DFT results

With r2SCAN+D3(BJ), we obtain for Bi2Sb4Te9 [P-3m1, No. 164] (-1.5% biaxial strain in the (0001) plane) a mean atomic volume of 33.0 Å^3/atom.